Compound & Symmetry & Method & Width of the photon-energy range with hyperbolic dispersion [eV] & Interband ε$_2$ averaged over 800–2500 nm \\
\hline
Au1 La2 Pt4 Sn3 & P$\bar{4}$m2, #115 & r²SCAN & 0.00 & 32 \\
Al2 La1 Pt1 Rh1 & P4/nmm, #129 & r²SCAN & 0.00 & 41 \\
B7 Fe1 Nb3 & Cmcm, #63 & r²SCAN & 0.00 & 62 \\
Ag6 In4 Sr1 & P$\bar{6}$, #174 & r²SCAN & 0.00 & 48 \\
Y2Mg3Ni2 & Cmmm & r²SCAN & 0.00 & 42 \\
Al4 Ba1 Sr2 & Immm, #71 & r²SCAN & 0.00 & 22 \\
Pt2Te2Se & R-3m & r2SCAN+rVV10 & 0.00 & 49 \\
In3 Sc4 Zr1 & I4/mmm, #139 & r²SCAN & 0.00 & 39 \\
Hf1 Mg1 & R$\bar{3}$m, #166 & r²SCAN & 0.00 & 36 \\
Ir1 La1 Mg3 & P2$_1$/m, #11 & r²SCAN & 0.00 & 45 \\
Ag3 Al2 Mg1 & P4/mmm, #123 & r²SCAN & 0.00 & 32 \\
Mg2 Pt1 Zn1 & Pmmn, #59 & r²SCAN & 0.00 & 32 \\
Mo4 Rh1 Ta5 & P4/mmm, #123 & r²SCAN & 0.00 & 58 \\
Ba1 Sn4 Zn1 & Cmcm, #63 & r²SCAN & 0.00 & 41 \\
Ca1 In4 La1 Pd2 & Amm2, #38 & r²SCAN & 0.00 & 35 \\
C1 N1 Sn1 Zr3 & P$\bar{3}$m1, #164 & r²SCAN & 0.00 & 39 \\